Simulation summary

## Cu2HgSnTe3S (Cm, #8)
r2SCAN results
formation energy: -0.2 eV per atom

## V6IrSi (F4_132, #210)
r2SCAN results
magnetization M: 0.0 Bohr magnetons per atom